{"formula": "C2CsCu", "sg": "P4_2/mmc, no. 131", "xc": "LDA", "formation energy per atom [eV/atom]": 0.40}
{"formula": "B2NP", "sg": "R3m", "xc": "LDA", "remark": "doubtful: it includes the strain energy of another functional's geometry", "formation energy per atom [eV/atom]": -0.51}
{"formula": "Ag2PtF6", "sg": "R-3", "xc": "r²SCAN", "formation energy per atom [eV/atom]": -1.44}
{"formula": "AuGa3La", "sg": "I4mm, no. 107", "xc": "LAK", "formation energy per atom [eV/atom]": -0.68}
{"formula": "BGaLi2S4", "sg": "I-4, no. 82", "xc": "MACE-MPA-0+D3(BJ) (machine-learned potential)", "formation energy per atom [eV/atom]": -1.01}
{"formula": "MAX-phase GaNTi2", "xc": "r²SCAN", "formation energy per atom [eV/atom]": -1.33}
{"formula": "Mo6N", "sg": "P-31m, no. 162", "xc": "optB88-vdW", "formation energy per atom [eV/atom]": -0.01}
{"formula": "Al2Pt3Sr", "sg": "P6/mmm, no. 191", "xc": "SCAN", "formation energy per atom [eV/atom]": -1.29}
{"formula": "PbS2Se2Zn3", "sg": "Cmm2, no. 35", "xc": "GGA-PBEsol", "formation energy per atom [eV/atom]": -0.55}
{"formula": "AlCuPt2", "sg": "P4/mmm, no. 123", "xc": "r²SCAN", "formation energy per atom [eV/atom]": -0.75}
{"formula": "NiSi2V2", "sg": "Immm, no. 71", "xc": "LDA", "formation energy per atom [eV/atom]": -0.56}
{"formula": "Mg3Pd4Zr", "sg": "P4/mmm, no. 123", "xc": "PET-OMat-S (machine-learned potential)", "formation energy per atom [eV/atom]": -0.71}
{"formula": "Pt2SnZn2", "sg": "P-3m1, no. 164", "xc": "MS1", "formation energy per atom [eV/atom]": -0.41}
{"formula": "Ni4PdW", "sg": "F-43m, no. 216", "xc": "mBEEF", "formation energy per atom [eV/atom]": -0.04}
{"formula": "AuCd2GaTe4", "sg": "I-42m, no. 121", "xc": "HSE06", "formation energy per atom [eV/atom]": -0.45}
{"formula": "As2Ga4NP", "sg": "P3m1, no. 156", "xc": "PET-MAD-S 1.6 (machine-learned potential)", "formation energy per atom [eV/atom]": -0.27}
{"formula": "La3H2FCl6", "sg": "Cm", "xc": "vdW-DF2", "formation energy per atom [eV/atom]": -2.50}
{"formula": "lithium gallate", "sg": "I-42d, no. 122", "xc": "RPA@r2SCAN", "formation energy per atom [eV/atom]": -2.26}
{"formula": "Hf2TiGeO8", "sg": "Cmm2", "xc": "r²SCAN", "formation energy per atom [eV/atom]": -3.11}
{"formula": "Al2As4SnZn", "sg": "I-42m, no. 121", "xc": "HSE06", "formation energy per atom [eV/atom]": -0.44}
{"formula": "O4SbY", "sg": "I4_1/amd, no. 141", "xc": "r²SCAN", "formation energy per atom [eV/atom]": -2.45}
{"formula": "AsBaIrO6", "sg": "P312, no. 149", "xc": "LDA", "formation energy per atom [eV/atom]": -1.85}
{"formula": "HfN", "sg": "P63/mmc", "expt.": "HfN (B1, Fm-3m): formation enthalpy = -88.2 kcal/mol, or -1.91 eV/atom (298 K)", "xc": "PET-OMat-S (machine-learned potential)", "formation energy per atom [eV/atom]": -1.77}
{"formula": "ordered Sc0.25Ga0.5Al0.25N", "sg": "P3m1, no. 156", "xc": "SCAN", "remark": "doubtful: it includes the strain energy of another functional's geometry", "formation energy per atom [eV/atom]": -1.16}